DFT results

crystal; case; method; normal component of the SiBr kinetic energy after 9.41 fs [eV]; normal component of the SiBr kinetic energy after 19.28 fs [eV]; normal component of the SiBr kinetic energy after 29.45 fs [eV]; normal component of the SiBr kinetic energy after 40.01 fs [eV]; normal component of the SiBr kinetic energy after 52.92 fs [eV]; normal component of the SiBr kinetic energy after 64.63 fs [eV]
clean Si(100)-p(2×2) buckled-dimer surface after addition of 3.4 Br atoms per nm²; recoil ejection of SiBr from the surface, COM kick to SiBr along the outward normal, E_recoil = 17.28 eV, 3 Si-Si bonds to slab, group's Si at depth 2.08 Å from topmost atom, A_cell = 1.18 nm², T = 0 K, one run; r2SCAN molecular dynamics; 16.33; 14.23; 12.11; 10.95; 9.91; 9.10